DFT results

surface reaction cyclo[C(CH2)CCHCHCH](ads) → cyclo[C(CH)CCHCHCH](ads) + H(ads) on PtSi(011) (Si termination, b < a < c setting)
functional: rev-vdW-DF2
remark: this method missed its lab check
activation barrier from the adsorbed reactant: 1.32 eV

Ru2Al3 (I4/mmm), one F atom captured by the Ru monovacancy, F next to 5 Al, including the vacancy's formation, F taken from F2 gas, removed Ru referred to the pure element
functional: RPBE on rescaled r²SCAN geometries
remark: not checked against measurements
solution energy (without zero-point energy): -0.52 eV
solution energy (with zero-point energy from r2SCAN): -0.51 eV

porous OSG (SiCOH) network of composition Si27C18O45H54 with three Si atoms for every two methyl groups, reaction Si-O + HBr → Si-Br + H-O of one molecule with one Si-O bond, at one 1.62 Å bond picked as typical, with the attacked Si bonded to 4 O, and the leaving O to 2 Si at an angle of 141° to the bond
functional: rev-vdW-DF2 on r²SCAN+rVV10 geometries
remark: barely checked against measurements; the glass is a bond-switching model; probably about 0.2 eV too low, to judge by coupled cluster on molecules
transition-state energy (relative to the free gas and the empty glass): 1.11 eV
activation barrier (from the molecule's lowest state beside the bond): 1.43 eV

gas-phase reaction MoOCl4 + SiH4 → Mo(O)HCl3 + SiH3Cl
functional: r²SCAN-D4//PBE0-D3(BJ)
remark: not checked against measurements
activation enthalpy at 298 K (one step, from separated reactants): 79.5 kJ/mol

pristine p(2×2)-reconstructed Si(100) with buckled dimers, surface Si atom (bonded to 3 Si, and to C of the adsorbate; 0.4 Å below the adsorbate-free surface's top heavy atom) beside intact adsorbed acetone, coverage 0.85 per nm²
functional: HSE06 ΔSCF on r²SCAN+rVV10 geometries
core-level Si 2p3/2 binding energy (from the vacuum level of the adsorbate-free surface, calibrated to one measured line): 104.26 eV
core-level Si 2p3/2 binding-energy shift (relative to the substrate's own line): -0.03 eV

dissociative electron ionisation of an isolated TiF(OH) molecule giving neutral Ti(OH), F⁺ and 2 outgoing electrons
functional: r²SCAN-D4//ωB97X-D3(BJ)
remark: not checked against measurements; a ground state's spin is unsure
thermochemical threshold energy at 0 K: 24.12 eV

layered hexagonal (held flat) Ga0.75Sc0.25N with In on 2.08% of the cation sites, stress-free, one quasi-random Ga35Sc12InN48 cell
functional: r²SCAN+rVV10
effective coordination number of N: 4.0
mean bond length of N: 2.019 Å

reaction Rh(C2H4)(acac)* → Rh(acac)* + C2H4* on Rh(211), acac: acetylacetonate
functional: optB88-vdW//rev-vdW-DF2
remark: the same calculation in rev-vdW-DF2 missed its lab check
activation barrier from the adsorbed reactant: 0.42 eV

clean copper (100) surface, ordered monolayer of the carboxylic acid C3H6O2 (R-COOH → RCOO* + ½ H2, R = ethyl), 5.26 molecules per nm², 2 per cell
functional: BEEF-vdW on rev-vdW-DF2 geometries
remark: this kind of calculation missed its lab check; such changes were mostly too negative
change in work function on coating: -0.66 eV

bare Ir(111) surface, C atom (bonded to O and Co, and to 3 Ir of the surface) of intact adsorbed CoCp(CO)2, coverage 0.98 per nm²
functional: PBEsol ΔSCF on r²SCAN+rVV10 geometries
remark: its lab check passed, but had no case like this; partly dissociated, with a bond stretched by over 18%; at best metastable, as a reacted form is lower
core-level C 1s binding energy (from the Fermi level, calibrated to one measured line): 285.32 eV

gaseous MoCpBr, name: bromo(cyclopentadienyl)molybdenum
functional: ωB97M-V//ωB97X-D3(BJ)
Mo 4d share of the extra electron's orbital in the relaxed anion: 66 %
Mo 5s share of the extra electron's orbital in the relaxed anion: 26 %
root-mean-square radius of the extra electron's orbital in the relaxed anion: 1.7 Å

an isolated pair of neutral Rh and Te atoms, lowest electronic state found
functional: scalar-relativistic r²SCAN
highest occupied orbital energy (0.35 Å apart): -4.16 eV
highest occupied orbital energy (0.4 Å apart): -4.68 eV
highest occupied orbital energy (0.45 Å apart): -4.02 eV
highest occupied orbital energy (0.5 Å apart): -5.10 eV
highest occupied orbital energy (0.6 Å apart): -4.86 eV
highest occupied orbital energy (0.7 Å apart): -3.21 eV